We ran r2SCAN on H_i near the a-Al2O3/a-In3GaZn2O8 interface (0.2 Å inside a-Al2O3 from interface 2, coordinated by 1 O (q = +1) or 1 Ga (q = -1)) (remark: one site in one model; one charge is only metastable; its depth differs with its charge; the same calculation in HSE06 missed its lab check) and found that its +1/-1 trap level above the valence band edge of amorphous In3GaZn2O8 is 2.57 eV.

When a free-standing HfO2 slab (parent phase: tetragonal P42/nmc, orientation: (110), cation layers: 6) (NH3 adsorbed on both surfaces at 2 per 26 Å² each, indexed to lattice parameters 3.6, 3.6 and 5.2 Å) is calculated with PBEsol on r²SCAN+rVV10 geometries (remark: not checked against measurements; the film left that phase as it relaxed, and what it became depends on the search; the phase may yet survive in DFT; the bare film was held to its symmetry), the total-energy change on adsorption per NH3 added to the pristine slab (negative if stabilizing) is -1.366 eV.